Simulation summary

Within PBEsol ΔSCF on r²SCAN+rVV10 geometries, a surface W atom (bonded to H and 10 W, and to Si of the adsorbate; 0.1 Å above the adsorbate-free surface's top heavy atom; one of 2 alike) beside the adsorbed product of the step SiH3(NiPr2) → SiH3* + NiPr2* on bare W(110) (coverage 0.88 per nm²) (remark: its lab check passed, but had no case like this; the product may have lower forms) is found to have a W 4f7/2 core-level binding energy (CLBE, Fermi-level reference, aligned to one measured peak) of 31.11 eV and a W 4f7/2 binding energy shift relative to the substrate peak of -0.28 eV.